Computed values

With DD-PBE0 on HSE06 geometries, we obtain for C on O's site next to interstitial H in monoclinic ZrO2 [P21/c] (charge 0, spin 1/2, on the O site with 3 Zr at a mean 2.09 Å, about C1 symmetry, nucleus: O with 4 Zr at 2.17 to 2.31 Å, 2.91 Å from the atom with the most spin) (remark: this charge is never the stable one) an isotropic ¹⁷O hyperfine constant A<sub>iso</sub> of -9.18 MHz, a ¹⁷O anisotropic HFCC A<sub>aniso</sub> (A∥ = A<sub>iso</sub> + 2A_aniso) of -3.20 MHz and a spin density integrated over the atom's Voronoi cell of 0.022 electrons.
Calculations on substitutional Hf on the Si site at the (4,4) quadruple Shockley stacking fault on the (0001) plane in SiC [P6<sub>3</sub>mc, hexagonal] (4H polytype, Zhdanov numbers counted towards the Si face, charge 0, relative to its cubic site in the bulk) with PBEsol on rescaled r²SCAN geometries (VASP) (remark: not checked against measurements) yield a site energy at 0.9 Å from the fault center toward the anion face (hexagonal stacking) of 0.200 eV and a relative energy of the site with local cubic stacking 1.6 Å from the fault midplane on the cation-face side of 0.010 eV.